Within r²SCAN, the As_Ga substitutional defect near the Al2O3/In0.5Ga0.5As(110) interface (9.1 Å into the In0.5Ga0.5As from interface 2, the lower (110) face of In0.5Ga0.5As against Al2O3, at a site bonded to 4 As, Fermi level at the VBM of In0.5Ga0.5As, against grey As and α-Ga) (remark: one site in one model; not checked against measurements) is found to have a formation energy (charge +2) of 2.04 eV, a formation energy (charge +1) of 1.97 eV and a formation energy (charge 0) of 2.26 eV.
Within r²SCAN, the N_P–Si_Ga center in GaP (ground-state structure at each charge state q) (remark: the pair may not be bound; not checked against measurements) is found to have a relaxation volume (charge +1, Fermi level at the valence band top) of -24.6 Å³, a relaxation volume (charge +1, Fermi level at the conduction band bottom) of -27.6 Å³, a slope of the formation energy with tensile biaxial strain in the (001) plane (charge +1, Fermi level at the valence band top) of 155 meV/%, a slope of the formation energy with tensile strain under uniaxial stress along [110] (charge +1, Fermi level at the valence band top, minimum over orientations) of 70 meV/% and a slope of the formation energy with tensile strain under uniaxial stress along [110] (charge +1, Fermi level at the valence band top, maximum over orientations) of 82 meV/%.
the reaction CH4* → CH3* + H* on Ru/Si-terminated CsCl-type RuSi(110) precovered with 8.2 CH3 per nm² (0.97 nm² cell) was studied in harmonic transition-state theory on optB88-vdW//rev-vdW-DF2 (remark: the same calculation in rev-vdW-DF2 missed its lab check on clean surfaces' barriers; the surface itself rearranges; the barrier may be too high, as the path starts above the reactants' lowest state; the layer rearranges into a higher form than its reference, and a lower one may exist), where its log10 of the forward rate constant in s⁻¹ (200 °C) equals -10.8, its log10 of the forward rate constant in s⁻¹ (300 °C) equals -7.2 and its log10 of the forward rate constant in s⁻¹ (400 °C) equals -4.7.
the reaction RhCl3* + Si* → RhCl2* + SiCl* on Si-terminated MnP-type RhSi(011) (axes b < a < c) precovered with 12.6 Si per nm² (simulation cell of 1.58 nm² in the surface plane) was studied in optB88-vdW//rev-vdW-DF2 (remark: the same calculation in rev-vdW-DF2 missed its lab check on clean surfaces' barriers; the surface itself rearranges; the layer rearranges into a higher form than its reference, and a lower one may exist; it may split as it lands; the barrier may be too high, as the path starts above the reactants' lowest state; the search may have missed a lower arrangement of the layer; further bonds break past the saddle), where its activation barrier from the separately adsorbed reactants equals 2.19 eV.
Within HISS, the Ti_Ga–H_i center in β-Ga2O3 in C2/m (6-coordinate Ga site, mean Ga–O bond length 2.00 Å, spin-only moments 0 μB (charge +2) and 1 μB (charge +1), charge +1 in a higher-lying local minimum) (remark: the pair isn't bound at some charges) is found to have a mass-weighted displacement ΔQ between the charge states (+2/+1) of 1.58 amu^½ Å and a largest displacement of an atom between the charge states (+2/+1) of 0.13 Å.
Within LAK on r2SCAN geometries, an O atom (bonded to 2 In and 1 Zn; 3.17 Å from the defect) at an O vacancy (charge +2; the missing O was bonded to 2 In, 1 Ga and 1 Zn; nearest metals In at 2.1 Å, Ga at 2.4 Å, In at 2.7 Å, Zn at 2.7 Å and In at 3.5 Å) in amorphous 2:1:1 indium-gallium-zinc oxide (remark: such values missed their lab check; a learned potential made the glass) is found to have a quadrupole coupling C_Q of ¹⁷O of 5.37 MHz.
Within ωB97M-V//ωB97X-D3(BJ), the reactant complex of the gas-phase protolysis Ir(hfac)(CO)2 + N2H4 → Ir(NH2NH)(CO)2 + Hhfac (singlet; Hhfac: hexafluoroacetylacetone (enol), hfac: hexafluoroacetylacetonate) (remark: not checked against measurements) is found to have an enthalpy at 298 K relative to the separated reactants of -34.9 kJ/mol.
a bilayer of boron phosphide on WSSe (Se-W-S from the bottom) sliding from AbA Bc to AbA Ca stacking (sites lettered from the bottom, anions in capitals, strained to a common lattice) was studied in r2SCAN+rVV10 (remark: not checked against measurements; only one of the two stackings is stable, so it can't switch), where its change in the electrostatic potential step (vacuum above minus below) equals -12.0 mV and its switchable 2D polarization (half the magnitude of the change in the vertical dipole per area) equals 0.053 pC/m.